{"compound": "Bi8Al2CrSi9O36", "space_group": "Pm", "system": "gap: G0W0", "method": "G0W0 from r2SCAN", "remark": "may be a smaller cell's indirect gap", "computed smallest direct gap from G₀W₀, neglecting the electron–hole interaction [eV]": 3.88}